Crystal	Space group	Case	Method	Result
TaWCo6	P4/mmm	on the lattice of TaWRu6	DFT-LDA	calculated band gap 0.0 eV
Ti3MoCN3	Amm2	-3% biaxial strain in the (001) plane, other dimensions held	DFT-LDA	density of states within about 0.2 eV of the Fermi level 0.314 states/eV per atom